compound, symmetry, case, theory, ⟨δ⟩ relative to Ru metal [mm/s]
tetragonal Ru5GaAl4 intermetallic, "P4/mmm, #123", 99Ru Mössbauer resonance, r²SCAN, -0.42